First-principles data

Compound	Space group	Method	Result
tetragonal Ca₂Ag₆P₅	I4/mmm	r²SCAN	absorption cross section per unit volume of a small sphere in water from 400 to 700 nm 11 μm²/μm³; absorption cross section per unit volume of a small sphere in water from 700 to 1350 nm 9.1 μm²/μm³
tetragonal ScMn₄P₂	P4₂/mnm	r²SCAN	minimum manganese–phosphorus bond distance d_min 2.33 Å; minimum scandium–phosphorus bond distance d_min 2.79 Å